DFT results

zinc blende GaAs (#216), W_i defect, N↑ − N↓ equivalent to 2 μB at q = +2 and 1 μB at q = +1 by hybrid DFT (HSE06) (remark: such values missed their lab check) → emission width at 0 K (electron capture at charge +2) 0.11 eV, emission width at 0 K (hole capture at charge +1) 0.12 eV
rutile GeO2 (#136), Au_Ge defect, N↑ − N↓ equivalent to 1 μB at q = 0 and 2 μB at q = -1 by DD-r2SCAN (remark: such values missed their lab check) → emission width at 0 K (hole capture at charge -1) 0.66 eV